Calculated properties

Sc₃SbTe₂ (Immm) by r²SCAN+rVV10 (remark: metallic, and in good metals electrons carry most of the heat) → ratio of bulk modulus to shear modulus 1.84, longitudinal wave velocity 4.61 km/s, transverse wave speed cT 2.59 km/s, mean sound velocity vm 2.88 km/s, Debye temperature (ΘD) 292 K, minimum lattice contribution to the thermal conductivity 0.63 W m-1 K-1
La₃AuGa₂ (P4/mmm) by DFT-r2SCAN (remark: metallic, and in good metals electrons carry most of the heat) → ratio of bulk modulus to shear modulus 3.40, longitudinal wave velocity 3.24 km/s, transverse wave speed cT 1.49 km/s, mean sound velocity vm 1.68 km/s, Debye temperature (ΘD) 167 K, minimum lattice contribution to the thermal conductivity 0.39 W m-1 K-1